## atomic H adsorbed on 4H-SiC(0001), with one OH on each top Si atom, coverage 1.02 per nm²
r2SCAN+rVV10 results
remark: an idealized termination
shortest adsorbate-surface H···H contact (non-bonded): 2.33 Å

## single copper adatom on Ta(110) whose surface layer is a quarter Co
transition-state theory on PBEsol results
remark: not checked against measurements; the added element's arrangement is assumed; the prefactor is assumed, and may be tenfold off
surface exchange rate per path for the adatom at 25 °C: 0.29 s⁻¹
surface exchange rate per path for the adatom at 100 °C: 110 s⁻¹
surface exchange rate per path for the adatom at 250 °C: 100000 s⁻¹
surface exchange rate per path for the adatom at 400 °C: 4.5e+06 s⁻¹